Computed values

compound; space group; theory; result
orthorhombic LiZr₂N₃; Immm; r2SCAN, with polar phonons by Feynman's polaron; large-polaron mass m_pol (electrons) 0.443 m₀
rhombohedral Ca₃BiSb; R3̄; r2SCAN with independent particles and r2SCAN's gap, at long wavelengths; "long-wavelength birefringence in the independent-particle approximation 0.054; long-wavelength refractive index (IPA) 2.85"